Simulation summary

Ta5Ge3 (I4/mcm) / PBEsol / density of states within about 0.4 eV of the Fermi level 0.489 states/eV per atom
diyttrium tricarbide (Y2C3) (I-43d), -1% [111] uniaxial strain / PBEsol / density of states within about 0.4 eV of the Fermi level 0.350 states/eV per atom / energy relative to the unstrained cell 0.245 meV/atom / uniaxial stress, positive in tension -1.099 GPa
Cd6S3Se2Te (P4/mmm) / LDA (remark: doubtful) / density of states within about 0.4 eV of the Fermi level 0.191 states/eV per atom
ZrNbSi2O8 (P1) / rSCAN (remark: doubtful) / density of states within about 0.4 eV of the Fermi level 0.339 states/eV per atom
Co4Li3O4F3 (I4/mmm), (001) in-plane biaxial strain of +2%, no out-of-plane cell relaxation / PBE / density of states within about 0.4 eV of the Fermi level 0.688 states/eV per atom / spin polarisation near the Fermi level -81.75 % / largest spin moment on one atom 2.602 μB / energy relative to the unstrained cell 4.952 meV/atom / mean in-plane stress, positive in tension 4.715 GPa
EuGd2O3 (Imm2), +4.5% uniaxial deformation along [100], cell otherwise fixed / PBE / density of states within about 0.4 eV of the Fermi level 0.723 states/eV per atom / largest spin moment on one atom 6.594 μB / energy relative to the unstrained cell 16.37 meV/atom / uniaxial stress, positive in tension 5.628 GPa
V6O7F5 (Amm2), Amm2 order with 62% unlike pairs / PBEsol / density of states within about 0.4 eV of the Fermi level 0.516 states/eV per atom / spin polarisation near the Fermi level 94.40 % / largest spin moment on one atom 1.565 μB
In7Ag4Sb (R3m) / rSCAN / density of states within about 0.4 eV of the Fermi level 0.355 states/eV per atom
ReMo3S8 (Pmm2), -0.5% [100] uniaxial strain / GFN1-xTB (tight binding) / density of states within about 0.4 eV of the Fermi level 0.242 states/eV per atom
Sn6GeC9 (R3m) / PBE / density of states within about 0.4 eV of the Fermi level 0.199 states/eV per atom
Nb3CS2 (P-3m1), at 9 GPa / LAK / density of states within about 0.4 eV of the Fermi level 0.595 states/eV per atom
ordered Ta0.75Nb0.25Co2 (P3m1) / LDA / density of states within about 0.4 eV of the Fermi level 1.436 states/eV per atom / largest spin moment on one atom 0.000 μB
Ni3PtSi4 (Pmc21) / PBE / density of states within about 0.4 eV of the Fermi level 0.294 states/eV per atom
TaNb3S4Se4 (P3m1) / GFN1-xTB (tight binding) (remark: doubtful: the average over energy may be far from the value at the Fermi level itself, and can even change the other way) / density of states within about 0.4 eV of the Fermi level 0.967 states/eV per atom
Al4N3P (P3m1) / r2SCAN+D3(BJ) (remark: doubtful) / density of states within about 0.4 eV of the Fermi level 0.339 states/eV per atom
MnCoSb (I-4m2) / SCAN (remark: not the ground state) / density of states within about 0.4 eV of the Fermi level 0.658 states/eV per atom / largest spin moment on one atom 3.737 μB